Within PBEsol, tetragonal tantalum disilicide (TaSi2) [I4/mmm, no. 139] is found to have an E_f of -0.50 eV/atom. As measured, TaSi2 (P6222) has a formation enthalpy of -119 kJ/mol (298 K).